Relaxed structures from a DFT study of interstitial O at the As core of the Frank partial of vacancy type in GaAs (F-43m)

They can include metastable forms and reference structures, such as a clean host or a free molecule. Learned potentials proposed many of the starting structures, and made any amorphous part.

The defect in the dipole's cell (As308Ga308O, charge +2), relaxed in r2SCAN:
617
Lattice="21.3215 -21.2769 -1.8854 20.0624 21.2769 1.9412 0 0 16.0337" pbc="T T T"
Ga 10.267 -3.676 -0.089
As 17.005 -11.638 0.043
As 19.381 -8.503 0.036
Ga 21.703 -7.758 0.041
Ga 14.817 -7.413 0.019
Ga 7.865 -6.669 0.021
As 21.711 -5.313 0.032
As 14.851 -4.98 -0.003
Ga 24.012 -4.546 0.038
Ga 17.196 -4.352 0.03
As 7.903 -4.2 -0.001
Ga 3.354 -2.966 0.011
As 24.105 -2.113 0.027
As 17.254 -1.931 0.037
Ga 29.539 -1.69 0.044
Ga 19.569 -1.183 0.039
Ga 26.368 -1.225 0.02
Ga 12.63 -0.732 -0.043
As 3.496 -0.479 0.016
As 37.716 -0.35 0.044
As 19.124 -18.342 0.084
Ga 21.517 -17.582 0.085
As 21.587 -15.119 0.072
Ga 23.938 -14.341 0.073
Ga 16.951 -14.103 0.062
As 23.965 -11.877 0.06
Ga 19.35 -10.953 0.05
Ga 26.274 -11.034 0.059
Ga 12.434 -10.423 0.057
As 26.283 -8.577 0.054
As 12.449 -7.968 0.056
Ga 28.512 -7.576 0.076
As 33.073 -7.434 0.061
Ga 35.282 -6.242 0.07
As 28.497 -5.178 0.062
Ga 30.55 -3.87 0.062
As 35.284 -3.722 0.058
Ga 37.646 -2.843 0.057
Ga 10.887 3.401 0.52
As 12.68 1.626 0.821
Ga 9.516 7.451 1.847
As 13.708 -1.747 1.945
As 7.381 6.136 1.925
As 9.579 9.961 1.875
As 21.047 17.563 1.95
Ga 27.492 -14.308 2.045
As 27.494 -11.808 2.05
Ga 15.905 -10.735 2.05
Ga 29.728 -10.693 2.038
As 15.93 -8.289 2.033
As 29.783 -8.211 2.049
As 8.96 -7.588 2.033
Ga 18.274 -7.639 2.042
Ga 11.311 -6.999 2.03
As 25.144 -5.313 2.049
As 18.303 -5.203 2.033
As 11.321 -4.512 2.015
Ga 20.615 -4.465 2.038
Ga 13.728 -4.158 1.994
As 4.493 -3.857 2.014
Ga 6.879 -3.22 2.013
As 20.699 -2.028 2.03
As 27.717 -1.945 2.049
Ga 23.004 -1.253 2.034
Ga 16.097 -1.11 2.018
As 7.142 -0.714 1.997
As 34.068 -0.305 2.039
Ga 4.801 0.291 1.998
Ga 38.956 0.457 2.046
Ga 31.874 0.992 2.028
As 23.013 1.174 2.034
As 16.275 1.29 2.036
Ga 25.315 1.953 2.029
Ga 18.551 2.094 2.037
As 4.995 2.796 1.994
As 32.16 3.472 2.016
Ga 7.4 3.559 1.998
Ga 34.546 4.027 2.016
As 25.295 4.359 2.014
As 18.566 4.522 2.041
Ga 27.645 4.92 2.013
Ga 20.856 5.305 2.024
As 34.658 6.512 2
As 27.727 7.352 2
As 14.111 7.688 1.957
As 20.865 7.742 2.008
Ga 30.107 7.851 1.998
Ga 23.179 8.477 2.002
Ga 16.368 8.604 1.992
As 30.127 10.306 1.985
As 23.195 10.918 1.983
As 16.325 11.042 1.97
Ga 11.692 11.359 1.951
Ga 25.535 11.59 1.982
Ga 18.633 11.876 1.975
As 25.562 14.036 1.965
As 18.645 14.329 1.959
Ga 20.986 15.104 1.962
As 22.709 -18.411 2.095
Ga 17.945 -17.489 2.083
As 25.147 -15.157 2.067
As 18.067 -15.009 2.071
Ga 20.427 -14.277 2.075
As 20.479 -11.814 2.061
As 13.552 -11.35 2.051
Ga 22.812 -11.045 2.062
As 22.836 -8.586 2.053
Ga 25.143 -7.764 2.056
Ga 31.893 -6.781 2.067
Ga 27.398 -4.371 2.058
As 31.891 -4.273 2.058
Ga 34.059 -2.928 2.056
Ga 13.991 5.298 2.147
As 11.586 4.735 2.673
As 12.77 1.474 3.311
As 10.845 6.865 3.777
Ga 12.907 8.278 3.948
As 17.507 17.6 3.948
Ga 19.875 18.399 3.95
As 19.974 20.876 3.937
Ga 12.441 -10.413 4.039
As 12.453 -7.959 4.013
Ga 28.533 -7.617 4.045
Ga 14.82 -7.405 4.036
Ga 7.857 -6.67 4.04
As 28.511 -5.21 4.044
As 14.851 -4.972 4.014
Ga 17.198 -4.349 4.033
As 7.894 -4.198 4.038
Ga 3.351 -2.974 4.013
As 17.266 -1.928 4.003
Ga 29.537 -1.698 4.019
Ga 19.578 -1.181 4.021
Ga 12.678 -0.87 3.979
As 3.502 -0.488 3.984
As 37.712 -0.355 4.046
Ga 1.165 0.393 3.985
As 30.534 0.495 4.036
Ga 35.362 0.515 4.032
Ga 21.889 2.016 4.032
Ga 15.097 2.113 3.96
As 35.625 3.045 4.023
Ga 3.786 3.643 3.993
As 28.733 4.11 4.038
As 21.924 4.449 4.04
Ga 31.123 4.47 4.031
Ga 24.232 5.189 4.043
Ga 17.477 5.359 4.042
As 31.215 6.926 4.008
Ga 33.579 7.468 4.007
As 24.279 7.617 4.008
As 17.454 7.785 4.011
Ga 26.62 8.265 3.986
Ga 19.755 8.591 4.012
As 12.897 10.709 3.956
As 26.646 10.697 3.98
As 19.757 11.034 3.985
Ga 29.021 11.23 3.987
Ga 15.14 11.78 3.971
Ga 22.085 11.791 3.985
As 22.119 14.244 3.968
As 15.153 14.254 3.957
Ga 24.471 14.948 3.971
Ga 17.474 15.133 3.961
As 19.116 -18.344 4.089
Ga 21.502 -17.584 4.092
As 21.598 -15.121 4.077
Ga 23.956 -14.345 4.077
Ga 16.949 -14.107 4.075
As 23.976 -11.882 4.063
As 17.002 -11.64 4.064
Ga 26.293 -11.052 4.06
Ga 19.347 -10.953 4.065
As 26.292 -8.592 4.052
As 19.376 -8.502 4.056
Ga 21.697 -7.757 4.056
As 33.077 -7.476 4.064
Ga 35.278 -6.263 4.07
As 21.703 -5.311 4.053
Ga 24.002 -4.544 4.051
Ga 30.551 -3.878 4.055
Ga 10.262 -3.694 4.116
As 35.283 -3.738 4.055
Ga 37.641 -2.85 4.062
As 24.092 -2.111 4.052
Ga 26.354 -1.223 4.051
Ga 8.225 0.053 4.104
As 26.391 1.155 4.054
As 19.594 1.252 4.054
As 8.554 2.56 4.051
As 15.211 4.502 4.056
Ga 11.016 2.946 4.236
As 10.336 -1.265 4.724
Ga 28.612 1.821 4.799
As 13.893 -1.658 5.934
As 7.351 6.127 5.939
Ga 9.555 7.274 5.932
As 9.624 9.825 5.895
Ga 29.736 -10.703 6.023
As 29.788 -8.218 6.032
As 8.973 -7.602 6.039
Ga 11.356 -7.123 6.042
As 25.151 -5.316 6.049
As 11.409 -4.696 6.028
Ga 27.408 -4.382 6.039
Ga 13.754 -4.086 6.011
As 4.464 -3.867 6.023
Ga 6.831 -3.197 6.039
As 27.738 -1.954 6.04
Ga 16.227 -1.065 6.015
As 34.129 -0.337 6.045
Ga 4.668 0.322 6.013
Ga 38.961 0.453 6.049
Ga 31.935 0.87 6.035
As 16.135 1.341 6.033
Ga 25.211 1.912 6.046
Ga 18.449 2.101 6.036
As 4.988 2.806 6.005
As 32.158 3.407 6.023
Ga 34.533 4.017 6.026
As 25.337 4.338 6.035
Ga 27.672 5.051 6.024
Ga 20.82 5.293 6.045
As 34.655 6.504 6.016
As 27.716 7.447 6.008
As 13.98 7.485 5.982
As 20.857 7.733 6.014
Ga 30.113 7.868 6.006
Ga 16.247 8.507 6.001
Ga 23.174 8.476 6.009
As 30.137 10.319 5.993
As 23.19 10.914 5.991
As 16.279 10.97 5.978
Ga 11.693 11.305 5.961
Ga 25.536 11.568 5.991
Ga 18.594 11.838 5.983
As 25.559 14.02 5.978
As 18.626 14.3 5.967
Ga 20.97 15.088 5.968
As 21.041 17.551 5.954
As 22.692 -18.412 6.098
Ga 17.947 -17.49 6.093
As 25.146 -15.157 6.085
As 18.071 -15.011 6.079
Ga 20.432 -14.279 6.079
Ga 27.499 -14.32 6.093
As 20.485 -11.815 6.067
As 27.5 -11.817 6.062
As 13.542 -11.323 6.061
Ga 22.819 -11.047 6.066
Ga 15.898 -10.722 6.067
As 22.842 -8.589 6.057
As 15.916 -8.27 6.059
Ga 25.149 -7.767 6.052
Ga 18.263 -7.626 6.059
Ga 31.895 -6.784 6.058
As 18.28 -5.187 6.056
Ga 20.595 -4.459 6.055
As 31.892 -4.272 6.053
Ga 34.074 -2.947 6.058
As 20.646 -2.022 6.056
Ga 22.961 -1.258 6.052
As 6.925 -0.66 6.059
As 22.927 1.169 6.057
Ga 7.419 3.59 6.05
As 18.517 4.529 6.07
Ga 14.04 5.032 6.095
As 12.126 3.394 6.394
As 10.36 -1.248 7.244
Ga 28.614 1.826 7.271
Ga 12.697 -0.63 7.767
Ga 10.267 -3.664 7.929
Ga 8.349 0.177 7.933
As 19.994 20.875 7.942
Ga 28.528 -7.598 8.024
Ga 7.865 -6.674 8.036
As 28.509 -5.196 8.034
As 7.909 -4.207 8.013
Ga 30.553 -3.873 8.05
Ga 3.346 -2.975 8.028
As 24.097 -2.113 8.049
Ga 29.538 -1.695 8.045
Ga 26.362 -1.229 8.036
As 3.49 -0.489 8.033
Ga 1.158 0.393 8.017
As 30.535 0.499 8.034
As 26.399 1.151 8.031
As 35.627 3.043 8.03
Ga 3.76 3.643 7.989
As 28.739 4.118 8.01
Ga 31.13 4.473 8.012
Ga 24.217 5.185 8.022
As 10.744 6.777 7.995
As 31.218 6.93 8.01
Ga 33.578 7.487 8.013
As 24.274 7.612 8.014
As 17.431 7.786 8.008
Ga 12.835 8.197 7.988
Ga 26.616 8.259 8.029
Ga 19.738 8.588 8.006
As 12.879 10.653 7.967
As 26.641 10.69 8.005
As 19.746 11.029 7.989
Ga 29.015 11.222 7.996
Ga 15.115 11.756 7.976
Ga 22.076 11.785 7.991
As 15.143 14.239 7.963
As 22.109 14.238 7.976
Ga 24.46 14.94 7.975
Ga 17.465 15.124 7.967
As 17.505 17.595 7.954
Ga 19.877 18.396 7.956
As 19.119 -18.342 8.1
Ga 21.508 -17.581 8.105
As 21.594 -15.119 8.086
Ga 23.95 -14.342 8.086
Ga 16.954 -14.102 8.081
As 23.976 -11.879 8.07
As 17.007 -11.635 8.069
Ga 26.289 -11.039 8.06
Ga 19.352 -10.95 8.07
Ga 12.436 -10.413 8.075
As 26.291 -8.583 8.053
As 19.381 -8.498 8.06
As 12.447 -7.956 8.077
Ga 21.703 -7.757 8.06
As 33.075 -7.454 8.066
Ga 14.804 -7.36 8.06
Ga 35.279 -6.252 8.076
As 21.708 -5.31 8.055
As 14.821 -4.91 8.056
Ga 24.01 -4.547 8.052
Ga 17.176 -4.315 8.057
As 35.283 -3.73 8.069
Ga 37.643 -2.847 8.069
As 17.214 -1.889 8.081
Ga 19.539 -1.166 8.07
As 37.715 -0.353 8.058
Ga 35.365 0.515 8.055
As 19.528 1.267 8.067
Ga 21.84 2.015 8.065
Ga 15.051 2.093 8.094
As 8.654 2.816 8.083
As 21.904 4.447 8.054
As 15.16 4.492 8.147
Ga 17.423 5.367 8.087
As 12.665 1.739 8.197
Ga 10.861 4.301 8.263
O 11.936 4.281 9.891
Ga 29.673 -10.569 10.031
As 29.756 -8.118 10.045
As 8.967 -7.578 10.049
Ga 11.317 -6.97 10.047
As 11.317 -4.479 10.037
Ga 27.411 -4.385 10.045
Ga 13.687 -3.955 10.029
As 4.496 -3.853 10.029
Ga 6.884 -3.209 10.011
As 27.728 -1.956 10.045
As 13.6 -1.499 9.978
As 7.157 -0.7 9.981
Ga 4.804 0.292 10.005
Ga 31.877 0.992 10.041
Ga 25.298 1.948 10.045
As 4.94 2.793 9.999
As 32.164 3.472 10.032
Ga 7.321 3.551 10.031
Ga 34.55 4.028 10.032
As 25.3 4.354 10.04
Ga 27.648 4.921 10.033
Ga 13.72 5.098 10.031
As 7.347 6.139 10.009
As 34.661 6.513 10.018
As 27.73 7.352 10.017
Ga 9.476 7.459 9.954
As 13.992 7.535 10
As 20.851 7.737 10.009
Ga 30.111 7.853 10.016
Ga 16.266 8.528 10.005
Ga 23.169 8.473 10.011
As 9.572 9.959 9.956
As 30.131 10.309 10.003
As 23.19 10.914 9.996
As 16.279 10.987 9.986
Ga 11.692 11.335 9.963
Ga 25.532 11.588 9.997
Ga 18.596 11.843 9.99
As 25.561 14.034 9.981
As 18.627 14.304 9.975
Ga 20.971 15.089 9.978
As 21.038 17.551 9.965
As 22.701 -18.407 10.115
Ga 17.948 -17.49 10.103
As 25.133 -15.154 10.096
As 18.071 -15.012 10.087
Ga 20.43 -14.279 10.088
Ga 27.464 -14.276 10.098
As 20.486 -11.815 10.074
As 27.483 -11.774 10.076
As 13.553 -11.343 10.068
Ga 22.82 -11.046 10.073
Ga 15.902 -10.716 10.069
As 22.846 -8.588 10.064
As 15.923 -8.26 10.057
Ga 25.153 -7.766 10.06
Ga 18.27 -7.62 10.061
Ga 31.892 -6.75 10.06
As 25.153 -5.316 10.055
As 18.288 -5.18 10.056
Ga 20.605 -4.455 10.058
As 31.887 -4.25 10.058
Ga 34.06 -2.919 10.064
As 20.677 -2.017 10.057
Ga 22.989 -1.253 10.055
Ga 16.028 -1.038 10.061
As 34.072 -0.301 10.053
Ga 38.956 0.457 10.058
As 22.987 1.174 10.053
As 16.127 1.358 10.133
Ga 18.431 2.1 10.085
As 18.499 4.53 10.09
Ga 20.806 5.301 10.06
Ga 11.351 3.225 11.408
As 8.637 2.536 11.884
As 12.45 -7.945 12.028
Ga 14.803 -7.343 12.045
As 14.816 -4.889 12.022
As 7.887 -4.2 12.044
Ga 3.358 -2.963 12.029
As 17.217 -1.894 12.032
Ga 29.542 -1.692 12.033
Ga 19.541 -1.167 12.045
As 3.505 -0.48 11.996
Ga 1.168 0.398 11.997
Ga 35.366 0.519 12.049
Ga 21.854 2.015 12.048
As 35.627 3.048 12.042
Ga 3.777 3.641 12.02
Ga 31.13 4.473 12.048
Ga 17.301 5.366 12.044
As 31.219 6.93 12.025
As 10.767 7.181 12.015
Ga 33.583 7.473 12.024
As 24.276 7.617 12.017
As 17.446 7.792 12.007
Ga 12.953 8.349 12.009
Ga 26.619 8.268 11.999
Ga 19.752 8.586 12.007
As 26.648 10.701 11.995
As 12.905 10.767 11.984
As 19.753 11.033 11.995
Ga 29.025 11.238 12.002
Ga 15.149 11.811 11.987
Ga 22.082 11.79 11.995
As 22.12 14.245 11.983
As 15.157 14.277 11.972
Ga 24.473 14.951 11.986
Ga 17.478 15.144 11.975
As 17.508 17.608 11.962
Ga 19.877 18.402 11.965
As 19.974 20.878 11.952
As 19.12 -18.342 12.111
Ga 21.509 -17.585 12.116
As 21.589 -15.121 12.097
Ga 23.942 -14.343 12.095
Ga 16.951 -14.108 12.087
As 23.97 -11.879 12.082
As 17.006 -11.641 12.071
As 30.827 -11.096 12.09
Ga 19.351 -10.952 12.075
Ga 26.278 -11.03 12.081
Ga 12.443 -10.402 12.055
As 26.288 -8.575 12.072
As 19.383 -8.501 12.063
Ga 21.705 -7.758 12.067
Ga 28.517 -7.574 12.064
As 33.069 -7.394 12.08
Ga 7.854 -6.667 12.052
Ga 35.284 -6.226 12.085
As 21.712 -5.312 12.06
As 28.501 -5.177 12.061
Ga 24.015 -4.548 12.061
Ga 17.176 -4.317 12.053
Ga 30.555 -3.871 12.066
Ga 10.251 -3.681 12.139
As 35.284 -3.712 12.071
Ga 37.646 -2.838 12.078
As 24.103 -2.115 12.06
Ga 26.369 -1.233 12.06
Ga 12.62 -0.619 12.108
As 37.717 -0.346 12.063
Ga 8.216 0.073 12.092
As 30.539 0.5 12.051
As 26.401 1.147 12.057
As 19.548 1.265 12.077
Ga 14.944 2.119 12.142
As 28.74 4.114 12.054
As 21.909 4.449 12.055
As 14.97 4.522 12.076
Ga 24.222 5.189 12.058
As 10.309 -1.272 12.745
As 12.646 1.701 12.721
Ga 28.617 1.825 12.81
As 10.392 4.945 12.828
Ga 7.537 3.632 13.902
Ga 9.416 7.754 13.94
As 15.919 -8.273 14.041
As 11.409 -4.693 14.044
As 4.46 -3.87 14.039
Ga 6.822 -3.208 14.041
As 13.835 -1.594 14.032
As 6.894 -0.683 14.032
Ga 4.663 0.344 14.023
Ga 25.223 1.909 14.047
As 5.039 2.822 14.001
As 32.16 3.409 14.041
Ga 34.534 4.018 14.044
As 25.343 4.337 14.041
As 18.457 4.54 14.047
Ga 27.676 5.057 14.036
Ga 20.778 5.299 14.039
As 7.375 6.231 13.986
As 34.657 6.505 14.032
As 27.716 7.452 14.023
As 14.156 7.727 14.013
As 20.856 7.737 14.017
Ga 30.114 7.874 14.022
Ga 23.174 8.475 14.018
Ga 16.397 8.638 14.021
As 30.139 10.327 14.009
As 23.189 10.914 14.003
As 16.336 11.069 13.996
Ga 11.691 11.417 13.976
Ga 25.535 11.568 14.004
Ga 18.643 11.89 13.999
As 25.558 14.019 13.993
As 18.65 14.34 13.983
Ga 20.989 15.11 13.984
As 21.051 17.567 13.97
As 22.721 -18.407 14.119
Ga 17.947 -17.491 14.112
As 25.13 -15.152 14.107
As 18.068 -15.012 14.095
Ga 20.427 -14.279 14.097
Ga 27.461 -14.293 14.092
As 20.483 -11.815 14.083
As 27.478 -11.78 14.092
As 13.542 -11.323 14.074
Ga 22.816 -11.045 14.084
Ga 15.899 -10.724 14.067
Ga 29.647 -10.536 14.108
As 22.844 -8.587 14.074
As 29.744 -8.092 14.095
Ga 25.15 -7.761 14.077
As 8.972 -7.595 14.055
Ga 18.266 -7.631 14.063
Ga 11.357 -7.118 14.061
Ga 31.889 -6.738 14.094
As 25.155 -5.312 14.069
As 18.287 -5.194 14.051
Ga 20.602 -4.464 14.06
Ga 27.413 -4.38 14.074
As 31.883 -4.237 14.083
Ga 13.743 -4.035 14.056
Ga 34.074 -2.932 14.081
As 20.656 -2.028 14.052
As 27.749 -1.953 14.064
Ga 22.972 -1.262 14.058
Ga 16.186 -1.055 14.071
As 34.132 -0.329 14.064
Ga 38.966 0.456 14.069
Ga 31.937 0.872 14.053
As 22.941 1.165 14.051
As 16.14 1.355 14.127
Ga 18.45 2.111 14.095
Ga 14.083 5.341 14.18
As 11.702 5.005 14.857
As 10.323 -1.248 15.273
Ga 28.616 1.828 15.281
As 10.866 7.133 15.812
Ga 8.261 0.084 15.939
Ga 1.164 0.399 16.039
As 26.402 1.154 16.043
As 8.569 2.633 16.033
As 35.627 3.044 16.05
Ga 3.807 3.645 15.994
As 28.738 4.12 16.024
As 21.908 4.45 16.036
Ga 31.129 4.475 16.029
Ga 24.22 5.189 16.021
As 31.217 6.932 16.026
Ga 33.578 7.488 16.028
As 24.272 7.617 16.028
As 17.485 7.798 16.031
Ga 26.615 8.262 16.044
Ga 12.968 8.42 15.982
Ga 19.779 8.594 16.029
As 26.641 10.693 16.02
As 12.921 10.819 15.979
As 19.765 11.04 16.007
Ga 29.014 11.228 16.012
Ga 15.171 11.838 15.997
Ga 22.089 11.791 16.009
As 22.114 14.243 15.993
As 15.163 14.3 15.981
Ga 24.462 14.94 15.992
Ga 17.488 15.157 15.986
As 17.516 17.62 15.972
Ga 19.889 18.411 15.974
As 20.002 20.886 15.96
As 30.535 0.503 16.051
Ga 35.365 0.517 16.077
As 19.602 1.251 16.062
Ga 21.894 2.016 16.069
Ga 17.439 5.366 16.098
Ga 15.055 2.141 16.174
As 15.146 4.535 16.178
